Computed values

formula & system & method & remark & base-10 log of the elementary-step rate constant, in s⁻¹, from the adsorbed initial state at 100 °C & base-10 log of the elementary-step rate constant, in s⁻¹, from the adsorbed initial state at 200 °C & base-10 log of the elementary-step rate constant, in s⁻¹, from the adsorbed initial state at 300 °C & base-10 log of the elementary-step rate constant, in s⁻¹, from the adsorbed initial state at 400 °C \\
\hline
α-cristobalite SiO2(101) with 4.9 single silanols per nm² & reaction O-Al(OMe)2* + H2O → O-Al(OH)(OMe)* + MeOH (co-reactant's ligand exchange; following O-H* + Al(OMe)3 → O-Al(OMe)2* + MeOH; the grafted Al is bonded to one O and one OH of the surface), 1.63 nm² cell & transition-state theory on HSE06-D3(BJ)//r²SCAN+rVV10 & r2SCAN+rVV10 missed its lab check on barriers; the products lie above the transition state & 8.2 & 9.0 & 9.5 & 9.8 \\